Computed values

| crystal | space group | system | method | result | lab value |
|---|---|---|---|---|---|
| monoclinic Sb2STe2 | P2/m | +1% [010] uniaxial strain | HSE06+D3 | strong-absorption onset (α = 10 μm⁻¹) 1.183 eV; spectral reflectance at 589 nm 56.75 %; index of refraction at 589 nm 5.253; imaginary part of the refractive index at 589 nm 3.079; index of refraction at 193 nm 1.119; imaginary part of the refractive index at 193 nm 1.774 | - |
| hcp argon | - | at p = 2 GPa | r2SCAN+rVV10 | effective mass of electrons 0.49 m₀ | Ar (solid, Fm-3m) at ambient pressure: electron mass 0.5 m_e (from Wannier series of Xe impurity, impurity exciton spectra) |
| orthorhombic La4AsPTe2 | Pmm2 | (001) in-plane biaxial strain of -3%, no out-of-plane cell relaxation | DFT-HSE06 | theoretical band gap 0.00 eV | - |
| orthorhombic CCl2F3I | Cmce | - | SOGGA11-X | theoretical band gap 5.32 eV | - |
| tetragonal Ir5Ag | P4/mmm | - | r2SCAN+rVV10 | average DOS within approximately ±0.2 eV of the Fermi level 0.859 states/eV per atom | - |
| monoclinic CsMgAlP2 | C2/m | - | PET-MAD-S 1.6 (machine-learned potential) | formation energy from the elements -0.76 eV atom⁻¹ | - |
| cubic Nb6NiCu | Pm-3 | - | DFT-r2SCAN | calculated density 8.581 g cm⁻³; mean nearest-neighbor separation 2.598 Å; unit cell dimension a 5.086 Å; average of the 12 shortest interatomic distances from the Cu site 2.849 Å | - |
| Ba2AuO2I | R-3m | - | DFT-PBEsol | lowest optical-branch frequency at the BZ center (negative for an imaginary mode) 41.95 cm^-1; relative permittivity ε_r (electronic contribution, averaged over directions) 4.199; directionally averaged long-wavelength refractive index 2.049; birefringence (n_e − n_o) 0.044 | - |